crystal, space group, theory, result
GdRu4Sn4Sb2, I-42m, r²SCAN, density 9.19 g cm⁻³; formation energy ΔEcp relative to the most competing phases -4 meV atom⁻¹; energy of cohesion 4.68 eV/atom; electronic density of states at the Fermi level N(EF) 0.31 per eV per atom
Cs3Ti2Br9, P6_3/mmc, r2SCAN+U+rVV10, density 4.34 g cm⁻³; formation energy ΔEcp relative to the most competing phases -43 meV atom⁻¹
PbPtF4, I4/mcm, r²SCAN, density 8.31 g cm⁻³; formation energy ΔEcp relative to the most competing phases 88 meV atom⁻¹; energy of cohesion 3.88 eV/atom
ZnFeCrO4, P-4m2, r²SCAN, density 5.38 g cm⁻³; formation energy ΔEcp relative to the most competing phases 12 meV atom⁻¹; energy of cohesion 4.96 eV/atom